Q: What does DFT (r2SCAN) give for an As dangling bond (backed by one As, one Ga and one In) with added SH near the interface of Al2O3 on As-terminated In0.5Ga0.5As(001) (distance from interface 1 0.9 Å, within In0.5Ga0.5As, upper (001) face ending in As and adjoining Al2O3) (remark: one site in one model; one charge is only metastable; a lower structure may be missing; the passivant doesn't stay bonded at the defect; the defect moves or rebonds away from this site; the same calculation in HSE06 missed its lab check)?
A: The defect transition level (-1/-2) above EV of In0.5Ga0.5As is 0.34 eV.